{"formula": "Sc2GeS", "sg": "I41/amd", "case": "temperature: 300", "xc": "r2SCAN", "share of the heat-carrying phonons' scattering that is by four-phonon collisions at 300 K by the Boltzmann equation in r2SCAN [%]": 10.4, "free path beyond which half of the heat is carried at 300 K by the Boltzmann equation in r2SCAN [nm]": 41.4}